Crystal & Space group & Case & measured & Theory & Remark & Surface energy [J/m²] \\
\hline
manganese zinc selenide MnZn$_{4}$Se$_{5}$ & R3m, rhombohedral & (11$\bar{2}$0) face, 6.1 Å thin film & - & DFT (PBE) & - & 0.35 \\
Heusler TiFe2Sn & Fm-3m & (110) surface, 8.4 Å film & - & SevenNet-l3i5 (machine-learned potential) & - & 1.22 \\
TiSiGe(110) slab & F222, orthorhombic & 4.3 Å thin film & - & vdW-DF-cx & doubtful: it includes the strain energy of another functional's geometry & 2.03 \\
scandium indium nitride ScInN$_{2}$ & C2/m, monoclinic & (100) face, 13.6 Å thin film & - & DFT (PBE) & doubtful: it includes the strain energy of another functional's geometry & 0.74 \\
Mg2Si & Fm-3m & (110) surface, 6.7 Å film & - & SCAN & doubtful: it includes the strain energy of another functional's geometry & 0.98 \\
Ga$_{2}$AsCl(100) slab & Pmn2$_{1}$, orthorhombic & 8.0 Å thin film & - & DFT-LDA & doubtful: it includes the strain energy of another functional's geometry & 0.35 \\
scandium hafnium nitride ScHf$_{4}$N$_{5}$ & I4/m, tetragonal & (001) face, 9.0 Å thin film & - & DFT (PBE) & - & 1.47 \\
Al$_{3}$PAsSb(010) slab & Imm2, orthorhombic & 8.2 Å thin film & - & DFT (PBE) & - & 0.64 \\
Mg$_{2}$SnSiN$_{4}$(100) slab & I$\bar{4}$, tetragonal & 7.1 Å thin film & - & DFT (PBEsol) & - & 2.97 \\
PtPd5Si3 & Amm2 & (010) surface, 5.6 Å film & - & DFT (PBE) & - & 1.42 \\
LaCuSbO(100) slab & P4/nmm, tetragonal & 6.1 Å thin film & - & DFT (PBE) & - & 0.61 \\
lead germanide PbGe & F$\bar{4}$3m, cubic & (110) face, 4.6 Å thin film & - & DFT (PBEsol) & doubtful: it includes the strain energy of another functional's geometry & 0.52 \\
InAlSb2 & R3m & (11-20) surface, 9.0 Å film & - & DFT-LDA & doubtful: it includes the strain energy of another functional's geometry & 0.58 \\
NiNbO4 & P2/c & (001) surface, 9.9 Å film & - & r2SCAN meta-GGA & - & 1.19 \\
TiO & P-62m & (10-10) surface, 15.6 Å film & - & DFT (PBE) & doubtful: it includes the strain energy of another functional's geometry & 1.96 \\
TiCo intermetallic & Pm$\bar{3}$m, cubic & (110) face, 6.2 Å thin film & - & MACE-MPA-0 (machine-learned potential) & - & 1.88 \\
indium gallium antimonide InGa$_{2}$Sb$_{3}$ & I$\bar{4}$m2, tetragonal & (100) face, 8.7 Å thin film & - & PET-OMat-S (machine-learned potential) & - & 0.40 \\
scandium aluminum nitride ScAlN$_{2}$ & P4/mmm, tetragonal & (110) face, 8.7 Å thin film & - & PET-MAD-S 1.6 (machine-learned potential) & - & 1.24 \\
half-Heusler ZrPdSn(110) slab & - & 8.9 Å thin film & - & MACE-MPA-0+D3(BJ) (machine-learned potential) & - & 1.88 \\
FeCoMnNi intermetallic & P4mm, tetragonal & (110) face, 8.2 Å thin film & - & MEAM (force field) & - & 1.51 \\
NiSi2 & Fm-3m & (111) surface, 15.6 Å film & - & RPBE & doubtful: it includes the strain energy of another functional's geometry & 0.96 \\
platinum silicide Pt$_{2}$Si$_{3}$ & P6$_{3}$/mmc, hexagonal & (0001) face, 12.1 Å thin film & - & PET-OMat-S (machine-learned potential) & - & 1.05 \\
hcp Al(10$\bar{1}$0) slab & P6$_{3}$/mmc, hexagonal & 7.4 Å thin film & Al (Fm-3m): mean surface energy = 0.98 J/m² (crystal-vapor) & EAM (force field) & - & 0.65 \\
yttrium gallium aluminum nitride YGaAlN$_{3}$ & P2$_{1}$, monoclinic & (100) face, 15.3 Å thin film & - & SevenNet-0 (machine-learned potential) & - & 1.41 \\
Cu2O & Pn-3m & (111) surface, 4.9 Å film & - & MACE-MPA-0 (machine-learned potential) & - & 0.76 \\
MoP & P63/mmc & (11-20) surface, 8.0 Å film & - & r2SCAN meta-GGA & doubtful: it includes the strain energy of another functional's geometry & 2.29 \\
barium nitride Ba$_{2}$N & R$\bar{3}$m, rhombohedral & (10$\bar{1}$1) face, 6.7 Å thin film & - & r2SCAN+D3(BJ) & doubtful: it includes the strain energy of another functional's geometry & 0.34 \\
TaNbAsP & Imm2 & (100) surface, 5.1 Å film & - & r2SCAN meta-GGA & - & 2.57 \\
magnesium zinc oxide MgZn$_{4}$O$_{5}$ & C2/m, monoclinic & (100) face, 4.3 Å thin film & - & rigid-ion Morse (force field) & - & 2.88 \\
Cd2ZnSeTe2 & Imm2 & (010) surface, 6.5 Å film & - & DFT (PBEsol) & doubtful: it includes the strain energy of another functional's geometry & 0.34 \\
silver phosphide AgP$_{2}$ & P2$_{1}$/c, monoclinic & (001) face, 18.1 Å thin film & - & r2SCAN+D4 & doubtful: it includes the strain energy of another functional's geometry & 1.23 \\
magnesium zinc oxide MgZnO$_{2}$ & C2/m, monoclinic & (010) face, 6.0 Å thin film & - & rigid-ion Morse (force field) & - & 1.96 \\